{"formula": "Li4MnCo3O8", "sg": "R-3m", "case": "-3% biaxial strain in the (0001) plane", "xc": "DFT-HSE06", "maximum atom-resolved spin moment [μB]": 1.902}
{"formula": "W2Se3Te", "sg": "P-6m2", "case": "P3m1 order with 15% unlike pairs", "xc": "vdW-DF-C09", "remark": "doubtful: it includes the strain energy of another functional's geometry", "energy relative to the P3m1 ordering with 6% unlike pairs [meV per atom]": 1.313}
{"formula": "HfWO5", "sg": "Pm", "xc": "DFT-r2SCAN", "remark": "doubtful: it includes the strain energy of another functional's geometry", "E_form [eV per atom]": -2.84}
{"formula": "spinel Mg2VO4", "case": "no spin", "xc": "LAK", "remark": "doubtful: the average over energy may be far from the value at the Fermi level itself, and can even change the other way", "mean density of states in a window of roughly ±0.4 eV centred on EF [states/eV per atom]": 0.608}
{"formula": "SnSi2O6", "sg": "C2", "case": "-1.2% biaxial strain in the (100) plane", "xc": "revPBE+D3(BJ)", "computed minimum vertical band gap [eV]": 3.663}
{"formula": "Ga3PAs2", "sg": "I-4m2", "xc": "GFN1-xTB (tight binding)", "mean atomic volume [Å^3/atom]": 23.5}
{"formula": "GaAl2P3", "sg": "P3m1", "case": "-1.6% biaxial strain in the (0001) plane", "xc": "DFT (LDA)", "mean atomic volume [Å^3/atom]": 19.4}
{"formula": "elemental silver (Ag)", "sg": "Fm-3m", "xc": "DFT-PBE", "mean density of states in a window of roughly ±0.2 eV centred on EF [states/eV per atom]": 0.275, "average vF [10⁵ m/s]": 13.90, "shear modulus (VRH average) [GPa]": 27.84, "Young's modulus E in the Hill approximation [GPa]": 75.81, "C11 [GPa]": 111.3, "C12 [GPa]": 81.31, "measured": "shear modulus 27 GPa (isotropic), Young's modulus 82.7 GPa (293 K, isotropic aggregate), C11 122 GPa (cubic, single crystal, 298 K, adiabatic), C12 89.4 GPa (single crystal)"}
{"formula": "SnGeSi4", "sg": "Imm2", "case": "+1% biaxial strain in the (001) plane", "xc": "GFN1-xTB (tight binding)", "mean atomic volume [Å^3/atom]": 24.1}
{"formula": "Ge3Hf3N8", "sg": "R-3m", "xc": "DFT-PBEsol", "remark": "without LO-TO splitting", "highest optical phonon frequency at Γ [cm-1]": 788}
{"formula": "In2Al3B3N8", "sg": "Pm", "xc": "DFT-r2SCAN", "computed bandgap [eV]": 2.38}
{"formula": "NaLiGe2", "sg": "Imm2", "xc": "DFT-PBEsol", "mean atomic volume [Å^3/atom]": 25.7}
{"formula": "AgInCuSn", "sg": "Pm", "case": "at 6 GPa", "xc": "DFT-PBEsol", "mean density of states in a window of roughly ±0.2 eV centred on EF [states/eV per atom]": 0.328}
{"formula": "IrCoNiSi6", "sg": "I4mm", "xc": "DFT-PBE", "mean atomic volume [Å^3/atom]": 13.9}
{"formula": "In5Ga3Se5S3", "sg": "Pm", "xc": "DFT (LDA)", "remark": "doubtful: it includes the strain energy of another functional's geometry", "E_form [eV per atom]": -0.53}
{"formula": "platinum(IV) sulfide (PtS2)", "case": "two-dimensional structure, +1.2% biaxial strain in its plane", "xc": "GFN1-xTB (tight binding)", "remark": "without LO-TO splitting", "highest optical phonon frequency at Γ [cm-1]": 320}